First-principles data

crystal & functional & remark & log₁₀[k∞(100 °C)/(cm³ molec⁻¹ s⁻¹)] & log₁₀[k∞(200 °C)/(cm³ molec⁻¹ s⁻¹)] & log₁₀[k∞(300 °C)/(cm³ molec⁻¹ s⁻¹)] & log₁₀[k∞(400 °C)/(cm³ molec⁻¹ s⁻¹)] \\
\hline
gas-phase ligand exchange Ru(CH3)Cp(CO)2 + AlH3 → RuHCp(CO)2 + AlH2(CH3) & transition-state theory with Eckart tunneling on PBE0-D3(BJ)//ωB97X-D3(BJ) & not checked against measurements & -24.5 & -22.2 & -20.7 & -19.5 \\